Calculations on SnSiO4 in No. 109 ([001] axis strained uniaxially by +0.5%) with PBE+D3(BJ) yield an electron effective mass m* of 0.26 m0. Calculations on Al2PAs in No. 160 ([0001] axis strained by +3%, remaining dimensions unchanged) with PBE+D3(BJ) yield an electron effective mass m* of 0.33 m0. Calculations on NaAuO in No. 67 with DFT (PBE) yield an electron effective mass m* of 0.89 m0. Calculations on LuSbO4 in No. 18 with SCAN yield an electron effective mass m* of 0.37 m0. With DFT (PBE), we obtain for Li3VTe3S in No. 160 an electron effective mass m* of 1.94 m0. With r2SCAN meta-GGA, we obtain for NaNbSe2 in P63/mmc (-1.2% biaxial strain in the (0001) plane) an electron effective mass m* of 0.50 m0. Calculations on a two-dimensional crystal of TaNbSe2S2I4 (+3% in-plane uniaxial strain perpendicular to the shortest lattice vector) with DFT (PBE) (remark: doubtful) yield an electron effective mass m* of 1.09 m0. Calculations on cubic PbZrO3 in Pm-3m with r2SCAN meta-GGA yield an electron effective mass m* of 0.29 m0. Calculations on Li2RhScO4 in No. 164 (fixed Li2RhAlO4 cell) with WC yield an electron effective mass m* of 0.82 m0. Calculations on K3TaNb2O9 in No. 8 ((100) plane strained biaxially by +2%) with r2SCAN meta-GGA yield an electron effective mass m* of 0.46 m0. Calculations on MgGeSb2 in No. 33 ((001) plane strained biaxially by +0.5%) with DFT (PBE) yield an electron effective mass m* of 0.04 m0. With mBJ, we obtain for MgZnSe2 in No. 65 an electron effective mass m* of 0.25 m0.